According to r2SCAN, LaPt4Al [Cmmm, no. 65] has an Al 3p PDOS per atom integrated over occupied states of 2.2 and an EF-referenced center of mass of the occupied Al 3p partial DOS of -4.18 eV.